With HSE06 on r2SCAN geometries, we obtain for an In atom (bonded to 6 O; 3.81 Å from the defect) at an O vacancy holding one H (charge +1; as H on metal; the missing O was bonded to 4 In; nearest metals In at 2.0 Å, In at 2.4 Å, In at 2.5 Å, In at 2.6 Å and In at 3.4 Å) in In₂O₃ (amorphous) (remark: such values missed their lab check, which had only other elements; a learned potential made the glass) a quadrupole coupling C_Q of ¹¹⁵In of 178 MHz.

Calculations on an In atom (bonded to 6 O; 2.50 Å from the defect) at interstitial H (charge +1; as a hydroxyl; nearest metals Zn at 2.4 Å, Ga at 2.4 Å, In at 2.4 Å, In at 2.5 Å and Zn at 2.6 Å) in In-Ga-Zn oxide (amorphous, 5:1:3 metal atomic ratio) with DFT-r2SCAN (remark: such values missed their lab check, which had only other elements; a learned potential made the glass) yield a quadrupole coupling C_Q of ¹¹⁵In of 135 MHz and a field-gradient asymmetry η of 0.55.

Calculations on an In atom (bonded to 5 O; to 6 O without the defect; 2.37 Å from the defect) at an O vacancy holding one H (charge -1; as H on metal; the missing O was bonded to 4 In; nearest metals In at 1.7 Å, In at 2.4 Å, In at 2.5 Å, In at 2.5 Å and Zn at 2.8 Å) in a-In-Zn-O (cation ratio In:Zn = 2:1) with HSE06 on r2SCAN geometries (remark: such values missed their lab check, which had only other elements; a learned potential made the glass; it may ionize in a larger cell; metals trap two of the electrons, and in HSE06 such forms are almost never as stable as charge +1; includes a lasting rearrangement of the glass) yield a quadrupole coupling C_Q of ¹¹⁵In of -69 MHz.

With HSE06 on r2SCAN geometries, we obtain for an In atom (bonded to 5 O; 2.91 Å from the defect) at interstitial H (charge +1; as a hydroxyl; nearest metals Ga at 2.5 Å, In at 2.5 Å, Ga at 2.8 Å, Zn at 2.9 Å and In at 2.9 Å) in In-Ga-Zn oxide (amorphous, 2:1:3 metal atomic ratio) (remark: such values missed their lab check, which had only other elements; a learned potential made the glass; the sign means little, as η is near 1) a quadrupole coupling C_Q of ¹¹⁵In of 297 MHz.

With HSE06 on r2SCAN geometries, we obtain for an In atom (bonded to 5 O; to 6 O without the defect; 2.31 Å from the defect) at an O vacancy (charge +2; the missing O was bonded to 4 In; nearest metals In at 1.8 Å, In at 2.3 Å, In at 2.5 Å, In at 2.8 Å and Ga at 3.5 Å) in a-In-Ga-O (cation ratio In:Ga = 2:1) (remark: such values missed their lab check, which had only other elements; a learned potential made the glass; includes a lasting rearrangement of the glass) a quadrupole coupling C_Q of ¹¹⁵In of -319 MHz.

With DFT-r2SCAN, we obtain for an In atom (bonded to 6 O; 2.77 Å from the defect) at interstitial H (charge +1; as a hydroxyl; nearest metals In at 2.6 Å, In at 2.6 Å, In at 2.6 Å, In at 2.8 Å and In at 3.2 Å) in a-In-Ga-O (cation ratio In:Ga = 3:1) (remark: such values missed their lab check, which had only other elements; a learned potential made the glass; includes a lasting rearrangement of the glass; the sign means little, as η is near 1) a quadrupole coupling C_Q of ¹¹⁵In of -118 MHz and a field-gradient asymmetry η of 0.94.

With DFT-r2SCAN, we obtain for an In atom (bonded to 6 O; 3.81 Å from the defect) at an O vacancy holding one H (charge -1; as H on metal; the missing O was bonded to 1 In and 2 Zn; nearest metals Zn at 1.8 Å, Zn at 2.0 Å, In at 2.1 Å, In at 3.3 Å and Ga at 3.4 Å) in In-Ga-Zn oxide (amorphous, 3:1:2 metal atomic ratio) (remark: such values missed their lab check, which had only other elements; a learned potential made the glass; it may ionize in a larger cell; metals trap two of the electrons, and in HSE06 such forms are almost never as stable as charge +1) a quadrupole coupling C_Q of ¹¹⁵In of 320 MHz and a field-gradient asymmetry η of 0.41.

Calculations on an In atom (bonded to 5 O at 2.05 to 2.32 Å) in a-In-Ga-O (cation ratio In:Ga = 1:2) (defect-free quenched configuration #5) with r2SCAN with semicore states (remark: such values missed their lab check, which had only other elements; a learned potential made the glass) yield a quadrupole coupling C_Q of ¹¹⁵In of -302 MHz.

Calculations on an In atom (bonded to 4 O and 1 H; to 4 O without the defect; 2.02 Å from the defect) at interstitial H (charge -1; as H on metal; nearest metals Ga at 1.6 Å, In at 2.0 Å, In at 3.3 Å, Ga at 3.4 Å and Ga at 3.5 Å) in amorphous In-Ga oxide (In:Ga = 1:5) with LAK on r2SCAN geometries (remark: such values missed their lab check, which had only other elements; a learned potential made the glass; usually not the lowest form at this charge) yield a quadrupole coupling C_Q of ¹¹⁵In of -281 MHz.

Calculations on an In atom (bonded to 5 O at 2.02 to 2.26 Å) in In-Ga-Zn oxide (amorphous, 3:1:1 metal atomic ratio) (defect-free quenched configuration #5) with LAK on r2SCAN geometries (remark: such values missed their lab check, which had only other elements; a learned potential made the glass) yield a quadrupole coupling C_Q of ¹¹⁵In of -238 MHz.

With LAK on r2SCAN geometries, we obtain for an In atom (bonded to 5 O at 2.05 to 2.16 Å) in amorphous In-Ga oxide (In:Ga = 1:1) (defect-free, quenched sample 8) (remark: such values missed their lab check, which had only other elements; a learned potential made the glass) a quadrupole coupling C_Q of ¹¹⁵In of 264 MHz.

With LAK on r2SCAN geometries, we obtain for an In atom (bonded to 6 O; 3.67 Å from the defect) at interstitial H (charge -1; as a hydroxyl; nearest metals In at 2.6 Å, In at 2.6 Å, In at 2.8 Å, In at 2.9 Å and Zn at 2.9 Å) in amorphous In-Ga-Zn oxide (In:Ga:Zn = 10:1:1) (remark: such values missed their lab check, which had only other elements; a learned potential made the glass; metals trap two of the electrons, and in HSE06 such forms are almost never as stable as charge +1; includes a lasting rearrangement of the glass; the sign means little, as η is near 1) a quadrupole coupling C_Q of ¹¹⁵In of -113 MHz.